Formula	Case	Theory	B-Cl distance (bond that the reaction breaks) [Å]	B-Cl Mayer bond order (bond that the reaction breaks)	Ta-Cl distance (bond that the reaction forms) [Å]	Ta-Cl Mayer bond order (bond that the reaction forms)	B-N distance (bond that the reaction forms) [Å]	B-N Mayer bond order (bond that the reaction forms)
transition state of the gas-phase addition Ta((CH3)3CN)(N(CH3)2)3 + BCl3 → Ta(BCl2NC(CH3)3)(N(CH3)2)3Cl	singlet path, step 2 of 2	ωB97X-D3(BJ)	2.05	0.75	2.71	0.45	1.45	1.13